bare GaN (10-10) substrate, surface N atom (bonded to 3 Ga, and to Si of the adsorbate; 0.2 Å above the adsorbate-free surface's top heavy atom) beside reacted SiCl4 (split into Cl3Si (on Ga and N) and Cl (on Ga)), adsorption density 1.01 nm⁻² | PBEsol ΔSCF on r²SCAN+rVV10 geometries (remark: its lab check passed, but had no case like this; other products may be lower) | core-level N 1s binding energy (from the vacuum level of the adsorbate-free surface, calibrated to one measured line) 402.97 eV | core-level N 1s binding-energy shift (relative to the substrate's own line) 0.89 eV
amorphous InGaZnO4 with 6.9 OH per nm², N atom (in C5H14NOSn; bonded to 2 C and Sn, and to Ga of the surface) of the adsorbed product of the step O-Sn(iPr)(NMe2)2* + H2O → O-Sn(iPr)(NMe2)(OH)* + HNMe2 (earlier: Sn(iPr)(NMe2)3 binds at O-H and loses NMe2 as HNMe2), coverage 0.86 per nm² | HSE06 ΔSCF on r²SCAN+rVV10 geometries (remark: its lab check passed, but had no case like this; one small patch, and a learned potential made the glass; the surface is metastable, as it has a lower form; the product may have lower forms) | core-level N 1s binding energy (from the vacuum level of the adsorbate-free surface, calibrated to one measured line) 403.85 eV
bare AlN (10-10) substrate, surface N atom (bonded to 3 Al, and to Si of the adsorbate; 0.2 Å above the adsorbate-free surface's top heavy atom; one of 2 alike) beside reacted Si2Cl6 (split into Cl4Si2 (on Al and N) and 2 × Cl (on Al)), adsorption density 1.08 nm⁻² | PBEsol ΔSCF on r²SCAN+rVV10 geometries (remark: its lab check passed, but had no case like this; other products may be lower) | core-level N 1s binding energy (from the vacuum level of the adsorbate-free surface, calibrated to one measured line) 402.86 eV | core-level N 1s binding-energy shift (relative to the substrate's own line) 1.50 eV
amorphous SiO2 with 4.1 OH per nm², N atom (in C6H18N3Ta; bonded to 2 C and Ta; one of 3 alike) of the adsorbed product of the step O-H* + O-Ta(NMe2)4* → (O)2Ta(NMe2)3* + HNMe2 (earlier: Ta(NMe2)5 binds at O-H and loses NMe2 as HNMe2), coverage 0.69 per nm² | HSE06 ΔSCF on r²SCAN+rVV10 geometries (remark: its lab check passed, but had no case like this; one small patch, and a learned potential made the glass; the surface is metastable, as it has a lower form; the product may have lower forms) | core-level N 1s binding energy (from the vacuum level of the adsorbate-free surface, calibrated to one measured line) 403.78 eV
bare β-Si3N4(0001), surface N atom (bonded to H and 2 Si; 0.3 Å below the adsorbate-free surface's top heavy atom) beside reacted Pt(MeCp)Me3 (split into C9H15Pt (on N and Si) and H (on N)), coverage 0.67 per nm² | r²SCAN ΔSCF on r²SCAN+rVV10 geometries (remark: its lab check passed, but had no case like this; the surface is metastable, as it has a lower form; other products may be lower) | core-level N 1s binding energy (from the vacuum level of the adsorbate-free surface, calibrated to one measured line) 403.55 eV | core-level N 1s binding-energy shift (relative to the substrate's own line) 0.92 eV | initial-state part of the N 1s shift (relative to the substrate's own line) 0.44 eV | final-state (screening) part of the N 1s shift (relative to the substrate's own line) 0.48 eV
hydroxylated α-Al2O3(0001) slab carrying 15.3 bridging OH groups per square nanometer of surface, N atom (in a molecule with no bond to the surface; bonded to 2 N; accepting an H bond from O) of intact adsorbed benzotriazole, adsorption density 0.73 nm⁻² | r²SCAN ΔSCF on r²SCAN+rVV10 geometries (remark: its lab check passed, but had no case like this) | core-level N 1s binding energy (from the vacuum level of the adsorbate-free surface, calibrated to one measured line) 404.90 eV
hydroxylated monoclinic HfO2(-111), with 2.3 terminal OH and 2.3 bridging OH per nm², N atom (in C8H20N2OTa; bonded to 2 C and Ta) of the adsorbed product of the step O-Ta(NtBu)(NEt2)2* + H2O → O-Ta(NtBu)(NEt2)(OH)* + HNEt2 (earlier: Ta(NtBu)(NEt2)3 binds at O-H and loses NEt2 as HNEt2), coverage 0.76 per nm² | PBEsol ΔSCF on r²SCAN+rVV10 geometries (remark: its lab check passed, but had no case like this; the product may have lower forms) | core-level N 1s binding energy (from the vacuum level of the adsorbate-free surface, calibrated to one measured line) 403.34 eV
adsorbate-free Si(100) with buckled Si-Si dimers in a p(2×2) arrangement, N atom (bonded to 2 H and C, and to Si of the surface) of intact adsorbed EtNH2, adsorption density 0.85 nm⁻² | r²SCAN ΔSCF on r²SCAN+rVV10 geometries | core-level N 1s binding energy (from the vacuum level of the adsorbate-free surface, calibrated to one measured line) 406.44 eV
(111) surface of iridium with 25% of its fcc hollows occupied by oxygen in a 2×2 superstructure, N atom (bonded to H and 2 C, and to Ir of the surface; donating an H bond to O) of intact adsorbed HNEt2, adsorption density 0.98 nm⁻² | PBEsol ΔSCF on r²SCAN+rVV10 geometries (remark: its lab check passed, but had no case like this) | core-level N 1s binding energy (from the Fermi level, calibrated to one measured line) 399.43 eV
ZrO2(-111) (monoclinic, hydroxylated, bridging OH at 4.5 nm⁻²), N atom (in C6H18N3Ti; bonded to 2 C and Ti, and to Zr of the surface; one of 2 alike) of the adsorbed product of the step O-H* + Ti(NMe2)4 → O-Ti(NMe2)3* + HNMe2, adsorption density 0.75 nm⁻² | r²SCAN ΔSCF on r²SCAN+rVV10 geometries (remark: its lab check passed, but had no case like this; the product may have lower forms) | core-level N 1s binding energy (from the vacuum level of the adsorbate-free surface, calibrated to one measured line) 402.55 eV
hydroxylated wurtzite ZnO(0001) (5.6 bridging OH/nm²), N atom (in C5H15N2Sn; bonded to 2 C and Sn) of the adsorbed product of the step O-H* + SnMe(NMe2)3 → O-SnMe(NMe2)2* + HNMe2, adsorption density 0.92 nm⁻² | PBEsol ΔSCF on r²SCAN+rVV10 geometries (remark: its lab check passed, but had no case like this; the slab has an unscreened polarization field; the slab's own field lowers the top's lines by roughly 0.2 eV against the substrate's; the product may have lower forms) | core-level N 1s binding energy (from the vacuum level of the adsorbate-free surface, calibrated to one measured line) 401.06 eV
bare cubic TaN(100), distorted, N atom (bonded to C and N, and to Ta of the surface) of intact adsorbed benzotriazole, coverage 0.65 per nm² | r²SCAN ΔSCF on r²SCAN+rVV10 geometries (remark: its lab check passed, but had no case like this; the thin slab distorts; the surface is metastable, as it has a lower form; the slab is probably too thin, so it may be 0.4 eV off) | core-level N 1s binding energy (from the Fermi level, calibrated to one measured line) 398.80 eV | core-level N 1s binding-energy shift (relative to the substrate's own line) 0.37 eV | initial-state part of the N 1s shift (relative to the substrate's own line) -0.33 eV | final-state (screening) part of the N 1s shift (relative to the substrate's own line) 0.70 eV
TiN(111), with a full layer of NH in the places of the next N, N atom (in C7H13N2Ti; bonded to 2 H and Ti; accepting an H bond from N, donating an H bond to N) of the adsorbed product of the step N-Ti(C5H5)(NMe2)2* + NH3 → N-Ti(C5H5)(NH2)(NMe2)* + HNMe2 (earlier: TiCp(NMe2)3 binds at N-H and loses NMe2 as HNMe2), coverage 1.08 per nm² | r²SCAN ΔSCF on r²SCAN+rVV10 geometries (remark: its lab check passed, but had no case like this; an idealized termination; the product may have lower forms; the hole is probably overscreened in this small cell) | core-level N 1s binding energy (from the Fermi level, calibrated to one measured line) 398.19 eV | core-level N 1s binding-energy shift (relative to the substrate's own line) 0.97 eV | final-state (screening) part of the N 1s shift (relative to the substrate's own line) 1.31 eV